W2MoReS8 in P-6m2, -1% biaxial strain in the (0001) plane by PBE+D3(BJ) → volume 17.0 Å³ per atom